Simulation summary

vapor-phase elimination of atomic O from VO(OH)2 to give V(OH)2 by CCSD(T)//ωB97X-D3(BJ) (remark: not checked against measurements; some of this molecule's thresholds have a large triples correction) → BDE at 0 K 6.26 eV
gas-phase dissociation IrCp(CO)(NCMe) → IrCp(NCMe) + CO, NCMe: acetonitrile by ωB97M-V//ωB97X-D3(BJ) (remark: not checked against measurements; far from the other functionals) → BDE at 0 K 2.64 eV
GeF(OH)3 → GeF(OH)2 + OH (gas phase) by r²SCAN-D4//ωB97X-D3(BJ) (remark: not checked against measurements) → BDE at 0 K 4.21 eV
vapor-phase elimination of atomic F from HfF4(NH3) to give HfF3(NH3) by CCSD(T)//ωB97X-D3(BJ) (remark: not checked against measurements) → BDE at 0 K 7.09 eV